DFT results

Formula & Space group & Case & Method & Remark & Result \\
\hline
interstitial C at the coincidence interface of Si-terminated CoSi2(111) with two sheets of graphene & - & most stable site, one solute atom per 1.10 nm², matched at 3:7 surface cells, rotated by 10.9°, graphene strained by 0.1% and 0.1% & r²SCAN+rVV10 & an idealized interface, with no sites tried inside the graphene & solute-to-nearest-Si distance for the C solute 1.77 Å; solute-to-nearest-Co distance for the C solute 1.83 Å; C solute charge from Bader analysis -1.95 e; atomic magnetic moment of the C solute, Hirshfeld partitioning 0.00 μ_B; V$_{Vor}$(C solute) 12.0 Å^3 \\
reaction PH* → H* + P* on Ni/Si-terminated NiSi(010) (axes b < a < c) & - & - & rev-vdW-DF2 & - & P-H separation at the saddle point for the dissociating bond 1.83 Å; ν$_{imag}$ of the transition state (magnitude, slab frozen) 595 1/cm; net Bader charge of the adsorbate at the transition state -0.83 e; ΔE$_{ZPE}$‡ for the forward reaction -0.08 eV \\
bulk SnO2 & P42/mnm & etch reaction SnO2(s) + 4 Hhfac(g) → Sn(hfac)4(g) + 2 H2O(g) & ωB97M-V//r²SCAN+rVV10 & only r2SCAN+rVV10 has a lab check's verdict & ΔE$_{overall}$ per atom removed 0.52 eV \\
amorphous mixed oxide of indium, gallium and zinc in the atomic proportions 1:3:2 & - & Ga atom (bonded to 4 O; 3.00 Å from the defect) at interstitial H (charge -1; as H on metal; nearest metals Ga at 1.6 Å, Zn at 1.8 Å, Ga at 3.0 Å, Ga at 3.3 Å and Zn at 3.4 Å) & HSE06 on r²SCAN geometries & such values missed their lab check; a learned potential made the glass; usually not the lowest form at this charge & ⁷¹Ga quadrupolar coupling constant C_Q 20.8 MHz \\
non-crystalline InGaZnO$_4$ formed by cooling at 3 kelvin per picosecond & - & O atom (bonded to 2 In, 1 Ga and 1 Zn; 2.51 Å from the defect) at an O vacancy holding two H (charge 0; as two H on metals; the missing O was bonded to 2 In, 1 Ga and 1 Zn; nearest metals Ga at 1.7 Å, Zn at 2.0 Å, In at 2.2 Å, In at 2.6 Å and Zn at 3.3 Å) & r²SCAN & not checked against measurements; a learned potential made the glass; with the core hole its sign may differ & O 1s binding energy shift in the initial-state approximation, relative to the O mean in the pristine film 0.28 eV; O 1s binding energy shift without final-state effects, relative to the same atom in the absence of the defect 0.08 eV \\
Ru(cyclo-C(CHCH$_3$)CHCHCHCHCH)* → Ru* + cyclo-C(CHCH$_3$)CHCHCHCHCH* on Ru(0001) & - & - & RPBE//rev-vdW-DF2 & this method puts whole depositions too far uphill & reaction energy for separately adsorbed reactants and products -0.41 eV \\
bond-breaking step MoO$_2$F* → MoO$_2$* + F* on silicon-precovered molybdenum (110), 16.9 Si nm⁻² & - & A = 1.12 nm² & rev-vdW-DF2 & the barrier may be too high, as the path starts above the reactants' lowest state & Mo-F separation at the saddle point for the dissociating bond 2.05 Å; ν$_{imag}$ of the transition state (magnitude, slab frozen) 43 1/cm; net Bader charge of the adsorbate at the transition state -1.03 e; ΔE$_{ZPE}$‡ for the forward reaction -0.03 eV \\
polar orthorhombic (Pca21) HfO$_2$ with In on 6.25% of the cation sites and compensating vacancies on 1.56% of the O sites & - & coherently strained (111) film, 0% biaxial, disorder represented by one Hf$_{30}$In$_2$O$_{63}$ quasirandom cell, single ferroelectric domain, 1-axis long, 3-axis parallel to the fluorite-referenced polarization & PBEsol & not checked against measurements & elastic modulus C11 370 GPa; elastic modulus C22 384 GPa; elastic modulus C33 385 GPa; elastic modulus C23 131 GPa; elastic modulus C13 117 GPa; elastic modulus C12 148 GPa \\